crystal & case & method & remark & result \\
\hline
the gas-phase reaction Hf(MeCp)2(CH3)2 + Si(O)(OSiH3)2 → Hf(OSi(OSiH3)2(cyclo[C(CH3)CHCHCHCH]))(MeCp)(CH3)2 & second reactant: a molecular model of a silanone, which is an Si=O; surface modeled: silica & r²SCAN-D4//ωB97X-D3(BJ) & not checked against measurements; a lower saddle may exist & enthalpic barrier at 298 K from infinitely separated reactants along the singlet reaction path 14.3 kJ/mol \\
the gas-phase protolysis NbI5 + CH3CH(CH3)OH → Nb(CH3CH(CH3)O)I4 + HI & - & r²SCAN-D4//ωB97X-D3(BJ) & the same calculation in ωB97M-V missed its lab check on activation energies & enthalpic barrier at 298 K from infinitely separated reactants along the singlet reaction path -10.2 kJ/mol \\
protolytic ligand substitution of RuCl4(g) with CH3CH(CH3)OH(g) that produces Ru(CH3CH(CH3)O)Cl3(g) and releases HCl(g) & - & ωB97M-V//ωB97X-D3(BJ) & this method missed its lab check on activation energies; the saddle lies below the separated products; a ground state's spin is unsure & enthalpic barrier at 298 K from infinitely separated reactants along the singlet reaction path 0.1 kJ/mol \\
abstraction reaction In(CH3)3 + F → In(CH2)(CH3)2 + HF in the gas phase & - & ωB97M-V//ωB97X-D3(BJ) & this method missed its lab check on activation energies; the saddle lies below the separated products & enthalpy of activation at 298 K (doublet pathway, from separated reactants) -160.6 kJ/mol \\
protolytic elimination of HBr from MoBr4 + HCl to form MoBr3Cl in the gas phase & - & PBE0-D3(BJ)//ωB97X-D3(BJ) & the same calculation in ωB97M-V missed its lab check on activation energies; part of the path wasn't followed, so the barrier may be higher & activation enthalpy ΔH‡ at 298 K for the triplet pathway from isolated reactants 54.5 kJ/mol \\
the gas-phase protolysis SiH3N(CH3)2 + (CH3)2NNH2 → SiH2(N(CH3)2)(NHN(CH3)2) + H2 & - & CCSD(T)//ωB97X-D3(BJ) & the same calculation in ωB97M-V missed its lab check on activation energies & enthalpic barrier at 298 K from infinitely separated reactants along the singlet reaction path 145.6 kJ/mol \\
oxidative addition IrCl(CO)3(g) + CH3OH(g) → IrH(CH3O)Cl(CO)3(g) & - & ωB97M-V//ωB97X-D3(BJ) & this method missed its lab check on activation energies & enthalpic barrier at 298 K from infinitely separated reactants along the singlet reaction path 164.2 kJ/mol \\
protolytic elimination of HI from SiH2I2 + CH3SH to form SiH2ISCH3 in the gas phase & - & ωB97M-V//ωB97X-D3(BJ) & this method missed its lab check on activation energies; part of the path wasn't followed, so the barrier may be higher & enthalpic barrier at 298 K from infinitely separated reactants along the singlet reaction path 68.8 kJ/mol \\
formation of Sn(CH2)(CH3)3 and CH4 from Sn(CH3)4 and CH3 via gas-phase abstraction & - & ωB97M-V//ωB97X-D3(BJ) & this method missed its lab check on activation energies & enthalpy of activation at 298 K (doublet pathway, from separated reactants) 53.9 kJ/mol \\
V(N(CH3)2)4(g) + CH3(g) → V(CH3NCH2)(N(CH3)2)3(g) + CH4(g) & - & PW6B95-D3(BJ)//ωB97X-D3(BJ) & the same calculation in ωB97M-V missed its lab check on activation energies & activation enthalpy ΔH‡ at 298 K for the triplet pathway from isolated reactants 15.8 kJ/mol \\
vapor-phase ligand metathesis of BCl(CH3)2 with Al(CH3)3 giving B(CH3)3 and Al(CH3)2Cl & - & PW6B95-D3(BJ)//ωB97X-D3(BJ) & not checked against measurements & enthalpic barrier at 298 K from infinitely separated reactants along the singlet reaction path -24.3 kJ/mol \\
protolytic elimination of CH4 from Si(CH3)(OCH3)3 + CH3OH to form Si(OCH3)4 in the gas phase & - & PW6B95-D3(BJ)//ωB97X-D3(BJ) & the same calculation in ωB97M-V missed its lab check on activation energies & enthalpic barrier at 298 K from infinitely separated reactants along the singlet reaction path 155.5 kJ/mol \\
silyl-transfer reaction Ga(CH3)3 + Si2Cl6 → Ga(SiCl3)(CH3)2 + SiCl3CH3 in the gas phase & - & ωB97M-V//ωB97X-D3(BJ) & not checked against measurements & enthalpic barrier at 298 K from infinitely separated reactants along the singlet reaction path 103.4 kJ/mol \\
the gas-phase protolysis ZrCl4 + CH3CH2OH → Zr(CH3CH2O)Cl3 + HCl & - & PW6B95-D3(BJ)//ωB97X-D3(BJ) & the same calculation in ωB97M-V missed its lab check on activation energies & enthalpic barrier at 298 K from infinitely separated reactants along the singlet reaction path -0.4 kJ/mol \\
protolytic elimination of HF from Nb(CH3O)F4 + CH3OH to form Nb(CH3O)2F3 in the gas phase & - & ωB97M-V//ωB97X-D3(BJ) & this method missed its lab check on activation energies; the saddle lies below the separated products & enthalpic barrier at 298 K from infinitely separated reactants along the singlet reaction path -4.9 kJ/mol \\
the gas-phase protolysis WO(NH2)3Cl + NH3 → WO(NH2)4 + HCl & - & PBE0-D3(BJ)//ωB97X-D3(BJ) & the same calculation in ωB97M-V missed its lab check on activation energies; the saddle lies below the separated products & enthalpic barrier at 298 K from infinitely separated reactants along the singlet reaction path 52.1 kJ/mol \\